First-principles data

[r2SCAN] AgAu6Sc7O14 (space group No. 2), (1-210) facet: surface energy = 0.97 J m⁻²
[r2SCAN] ordered Hf0.5Ti0.5O2 (space group No. 13), (11-1) facet: surface energy = 1.19 J m⁻²
[r2SCAN] Mg3Ni4P4 (space group Immm), (001) surface, no spin: surface energy = 1.00 J m⁻²
[r2SCAN] Ca3Ir2 (space group No. 148), (10-11) facet: surface energy = 0.73 J m⁻²